Calculations on Mg3Se2Te (space group Cc, no. 9) with PET-OMat-S (machine-learned potential) yield a shear modulus (VRH average) of 13.86 GPa, a VRH Young's modulus of 37.23 GPa, a VRH Poisson's ratio of 0.343, a longitudinal sound speed in the polycrystalline material of 4.137 km s⁻¹, a transverse acoustic velocity vT in polycrystalline form of 2.023 km s⁻¹ and an elastic-constant Debye temperature TD of 219.5 K.

With BEEF-vdW, we obtain for ordered In0.5Ga0.5BAs2 (space group P1, no. 1) a calculated direct band gap of 0.188 eV.

Calculations on the (010) face of calcium phosphide (CaP4) (space group P21/c, no. 14) (slab thickness = 5.2 Å) with r2SCAN+D3(BJ)-ATM yield a surface energy per unit area of 0.84 J/m2.

With vdW-DF-C09, we obtain for ordered LaAl0.25In0.75O (space group I4mm, no. 107) a DOS near EF (about ±0.4 eV) of 0.440 states/eV per atom.

Calculations on the intermetallic NiCd3 (111) surface (space group Pm-3m, no. 221) (slab thickness = 7.1 Å) with BLYP (remark: doubtful: it includes the strain energy of another functional's geometry) yield a surface energy per unit area of 0.26 J/m2.

Calculations on V substituting for Nb (site 2 of 2) in Nb2GeO6 (space group Cc) (1 in 8) with HSE06 yield a calculated largest Eg near the Fermi energy of 2.332 eV and a calculated energy gap between occupied and unoccupied states of 2.332 eV.

Calculations on RbIF (space group I4/mmm, no. 139) with PET-MAD-S 1.6 (machine-learned potential) yield a formation energy from the elements of -2.02 eV per atom.

With r2SCAN, we obtain for neutral Va_K (site 1 of 2) in potassium yttrium bismuth sulfide (K2YBiS4) (space group P2/m, no. 10) (32-site supercell, all Δμ = 0 relative to the elemental phases) an E_form of 3.48 eV.